DFT results

An In atom (bonded to 5 O at 2.05 to 2.35 Å) in non-crystalline In–Ga–Zn oxide with [In]:[Ga]:[Zn] = 1:3:2 (pristine, quenched model 4) was studied in r2SCAN with semicore states (remark: such values missed their lab check, which had only other elements; a learned potential made the glass), where its ¹¹⁵In quadrupolar coupling constant C_Q equals 185 MHz.

An In atom (bonded to 5 O at 2.07 to 2.16 Å) in non-crystalline In–Ga–Zn oxide with [In]:[Ga]:[Zn] = 3:1:2 (pristine, quenched model 3) was studied in HSE06 on r2SCAN geometries (remark: such values missed their lab check, which had only other elements; a learned potential made the glass), where its ¹¹⁵In quadrupolar coupling constant C_Q equals 175 MHz.

An In atom (bonded to 5 O at 2.05 to 2.17 Å) in amorphous In-Ga-Zn oxide (In:Ga:Zn = 2:1:1) (defect-free, quenched sample 1) was studied in HSE06 on r2SCAN geometries (remark: such values missed their lab check, which had only other elements; a learned potential made the glass), where its ¹¹⁵In quadrupolar coupling constant C_Q equals 265 MHz.

Within LAK on r2SCAN geometries, an In atom (bonded to 5 O; 3.95 Å from the defect) at an O vacancy holding one H (charge +1; as H on metal; the missing O was bonded to 3 In; nearest metals In at 2.0 Å, In at 2.1 Å, In at 2.2 Å, In at 3.7 Å and In at 3.7 Å) in non-crystalline In-Ga oxide of metal composition In:Ga = 3:1 (remark: such values missed their lab check, which had only other elements; a learned potential made the glass) is found to have a ¹¹⁵In quadrupolar coupling constant C_Q of 176 MHz.

An In atom (bonded to 6 O; 3.72 Å from the defect) at an O vacancy (charge +2; the missing O was bonded to 3 In and 1 Zn; nearest metals Zn at 2.1 Å, In at 2.4 Å, In at 2.7 Å, In at 2.8 Å and Ga at 3.2 Å) in amorphous In-Ga-Zn oxide (In:Ga:Zn = 4:1:1) was studied in HSE06 on r2SCAN geometries (remark: such values missed their lab check, which had only other elements; a learned potential made the glass; includes a lasting rearrangement of the glass), where its ¹¹⁵In quadrupolar coupling constant C_Q equals 202 MHz.

Within r2SCAN meta-GGA, an In atom (bonded to 6 O; 3.39 Å from the defect) at an O vacancy holding two H (charge 0; as two H on metals; the missing O was bonded to 4 In; nearest metals In at 2.1 Å, In at 2.1 Å, In at 2.3 Å, In at 2.5 Å and In at 3.5 Å) in non-crystalline In-Zn oxide of metal composition In:Zn = 1:1 (remark: such values missed their lab check, which had only other elements; a learned potential made the glass; includes a lasting rearrangement of the glass) is found to have a ¹¹⁵In quadrupolar coupling constant C_Q of -260 MHz and an asymmetry η_Q of the quadrupole coupling tensor of 0.47.

An In atom (bonded to 6 O at 2.10 to 2.38 Å) in non-crystalline In–Ga–Zn oxide with [In]:[Ga]:[Zn] = 4:2:3 (pristine, quenched model 4) was studied in LAK on r2SCAN geometries (remark: such values missed their lab check, which had only other elements; a learned potential made the glass), where its ¹¹⁵In quadrupolar coupling constant C_Q equals -163 MHz.

An In atom (bonded to 5 O; 3.51 Å from the defect) at interstitial H (charge -1; as a hydroxyl; nearest metals In at 2.4 Å, In at 2.6 Å, In at 2.6 Å, Ga at 2.7 Å and In at 3.0 Å) in amorphous In-Ga-Zn oxide (In:Ga:Zn = 5:1:3) was studied in r2SCAN meta-GGA (remark: such values missed their lab check, which had only other elements; a learned potential made the glass; the structure isn't a minimum in HSE06; it may ionize in a larger cell; metals trap two of the electrons, and in HSE06 such forms are almost never as stable as charge +1), where its ¹¹⁵In quadrupolar coupling constant C_Q equals -204 MHz and its asymmetry η_Q of the quadrupole coupling tensor equals 0.31.

Within r2SCAN meta-GGA, an In atom (bonded to 6 O; 3.04 Å from the defect) at interstitial H (charge -1; as a hydroxyl; nearest metals In at 2.5 Å, In at 2.6 Å, In at 2.6 Å, Ga at 2.9 Å and In at 3.0 Å) in amorphous In-Ga-Zn oxide (In:Ga:Zn = 1:2:1) (remark: such values missed their lab check, which had only other elements; a learned potential made the glass; it may ionize in a larger cell; metals trap two of the electrons, and in HSE06 such forms are almost never as stable as charge +1; includes a lasting rearrangement of the glass) is found to have a ¹¹⁵In quadrupolar coupling constant C_Q of 98 MHz and an asymmetry η_Q of the quadrupole coupling tensor of 0.60.

Within r2SCAN meta-GGA, an In atom (bonded to 5 O; 2.67 Å from the defect) at interstitial H (charge +1; as a hydroxyl; nearest metals Zn at 2.2 Å, In at 2.6 Å, In at 2.7 Å, In at 2.8 Å and In at 2.9 Å) in non-crystalline In–Ga–Zn oxide with [In]:[Ga]:[Zn] = 10:1:1 (remark: such values missed their lab check, which had only other elements; a learned potential made the glass) is found to have a ¹¹⁵In quadrupolar coupling constant C_Q of -140 MHz and an asymmetry η_Q of the quadrupole coupling tensor of 0.70.

Within r2SCAN meta-GGA, an In atom (bonded to 6 O; 3.56 Å from the defect) at an O vacancy (charge 0; the missing O was bonded to 1 In, 1 Ga and 2 Zn; nearest metals Zn at 1.6 Å, Ga at 1.8 Å, Zn at 1.8 Å, In at 2.9 Å and Zn at 3.4 Å) in amorphous In-Ga-Zn oxide (In:Ga:Zn = 2:1:2) (remark: such values missed their lab check, which had only other elements; a learned potential made the glass) is found to have a ¹¹⁵In quadrupolar coupling constant C_Q of 164 MHz and an asymmetry η_Q of the quadrupole coupling tensor of 0.58.

An In atom (bonded to 5 O at 2.06 to 2.26 Å) in InGaZnO4 (amorphous, low density, 5.24 g/cm³) (pristine, quenched model 2) was studied in LAK on r2SCAN geometries (remark: such values missed their lab check, which had only other elements; a learned potential made the glass), where its ¹¹⁵In quadrupolar coupling constant C_Q equals 224 MHz.

An In atom (bonded to 5 O; to 6 O without the defect; 2.44 Å from the defect) at an O vacancy (charge +2; the missing O was bonded to 1 In and 3 Zn; nearest metals Zn at 2.0 Å, Zn at 2.3 Å, In at 2.4 Å, Zn at 2.6 Å and Zn at 3.3 Å) in non-crystalline In–Ga–Zn oxide with [In]:[Ga]:[Zn] = 1:1:4 was studied in r2SCAN meta-GGA (remark: such values missed their lab check, which had only other elements; a learned potential made the glass), where its ¹¹⁵In quadrupolar coupling constant C_Q equals -385 MHz and its asymmetry η_Q of the quadrupole coupling tensor equals 0.56.

An In atom (with a share of the trapped electrons; neighbours O at 2.16, 2.20, 2.25 and 2.27 Å; nearest metal In at 2.78 Å; 1.99 Å from the defect) at an O vacancy holding one H (charge -1; as H on metal; the missing O was bonded to 3 In; nearest metals In at 1.8 Å, In at 2.0 Å, In at 2.5 Å, Zn at 2.6 Å and In at 3.6 Å) in non-crystalline In–Ga–Zn oxide with [In]:[Ga]:[Zn] = 3:1:1 was studied in LAK on r2SCAN geometries (remark: such values missed their lab check, which had only other elements; a learned potential made the glass; metals trap two of the electrons, and in HSE06 such forms are almost never as stable as charge +1), where its ¹¹⁵In quadrupolar coupling constant C_Q equals -181 MHz and its asymmetry η_Q of the quadrupole coupling tensor equals 0.69.

An In atom (bonded to 6 O; 3.35 Å from the defect) at interstitial H (charge -1; as H on metal; nearest metals In at 1.8 Å, Ga at 2.1 Å, In at 2.3 Å, Ga at 3.3 Å and In at 3.4 Å) in amorphous In-Ga oxide (In:Ga = 1:1) was studied in r2SCAN meta-GGA (remark: such values missed their lab check, which had only other elements; a learned potential made the glass; usually not the lowest form at this charge), where its ¹¹⁵In quadrupolar coupling constant C_Q equals -271 MHz and its asymmetry η_Q of the quadrupole coupling tensor equals 0.71.

Within r2SCAN meta-GGA, an In atom (bonded to 6 O; 2.71 Å from the defect) at interstitial H (charge +1; as a hydroxyl; nearest metals Ga at 2.5 Å, In at 2.7 Å, Ga at 2.8 Å, In at 3.1 Å and Ga at 3.2 Å) in non-crystalline In–Ga–Zn oxide with [In]:[Ga]:[Zn] = 1:4:1 (remark: such values missed their lab check, which had only other elements; a learned potential made the glass) is found to have a ¹¹⁵In quadrupolar coupling constant C_Q of 136 MHz and an asymmetry η_Q of the quadrupole coupling tensor of 0.84.

Within HSE06 on r2SCAN geometries, an In atom (bonded to 6 O; 2.87 Å from the defect) at an O vacancy holding two H (charge 0; as two H on metals; the missing O was bonded to 4 In; nearest metals In at 2.0 Å, In at 2.2 Å, In at 2.3 Å, In at 2.6 Å and In at 3.7 Å) in a-In2O3 (remark: such values missed their lab check, which had only other elements; a learned potential made the glass) is found to have a ¹¹⁵In quadrupolar coupling constant C_Q of 162 MHz.

An In atom (bonded to 6 O; 2.64 Å from the defect) at interstitial H (charge -1; as H on metal; nearest metals Ga at 1.5 Å, Ga at 2.5 Å, In at 2.6 Å, In at 3.0 Å and In at 3.1 Å) in non-crystalline In–Ga–Zn oxide with [In]:[Ga]:[Zn] = 2:2:1 was studied in HSE06 on r2SCAN geometries (remark: such values missed their lab check, which had only other elements; a learned potential made the glass; usually not the lowest form at this charge; includes a lasting rearrangement of the glass; the sign means little, as η is near 1), where its ¹¹⁵In quadrupolar coupling constant C_Q equals -164 MHz.

An In atom (bonded to 4 O and 1 H; to 4 O without the defect; 1.92 Å from the defect) at interstitial H (charge -1; as H on metal; nearest metals In at 1.9 Å, In at 1.9 Å, Zn at 2.8 Å, Zn at 2.9 Å and In at 3.1 Å) in non-crystalline In-Zn oxide of metal composition In:Zn = 5:1 was studied in HSE06 on r2SCAN geometries (remark: such values missed their lab check, which had only other elements; a learned potential made the glass; usually not the lowest form at this charge; includes a lasting rearrangement of the glass), where its ¹¹⁵In quadrupolar coupling constant C_Q equals 257 MHz.

An In atom (bonded to 5 O; 2.84 Å from the defect) at interstitial H (charge -1; as H on metal; nearest metals Zn at 1.6 Å, Zn at 1.7 Å, Zn at 2.7 Å, Zn at 2.8 Å and In at 2.8 Å) in amorphous In-Zn oxide (In:Zn = 1:5) was studied in LAK on r2SCAN geometries (remark: such values missed their lab check, which had only other elements; a learned potential made the glass; usually not the lowest form at this charge), where its ¹¹⁵In quadrupolar coupling constant C_Q equals -113 MHz.

Within HSE06 on r2SCAN geometries, an In atom (bonded to 5 O at 2.03 to 2.34 Å) in non-crystalline In–Ga–Zn oxide with [In]:[Ga]:[Zn] = 3:2:1 (pristine, quenched model 1) (remark: such values missed their lab check, which had only other elements; a learned potential made the glass) is found to have a ¹¹⁵In quadrupolar coupling constant C_Q of 188 MHz.

Within LAK on r2SCAN geometries, an In atom (bonded to 5 O at 2.09 to 2.18 Å) (the lower in coupling of 2 such) in amorphous In-Ga-Zn oxide (In:Ga:Zn = 2:1:3) (defect-free, quenched sample 2) (remark: such values missed their lab check, which had only other elements; a learned potential made the glass) is found to have a ¹¹⁵In quadrupolar coupling constant C_Q of 188 MHz.

Within HSE06 on r2SCAN geometries, an In atom (bonded to 6 O; 2.62 Å from the defect) at interstitial H (charge +1; as a hydroxyl; nearest metals Zn at 2.3 Å, Zn at 2.3 Å, Zn at 2.5 Å, Zn at 2.5 Å and In at 2.6 Å) in amorphous In-Zn oxide (In:Zn = 1:3) (remark: such values missed their lab check, which had only other elements; a learned potential made the glass) is found to have a ¹¹⁵In quadrupolar coupling constant C_Q of 142 MHz.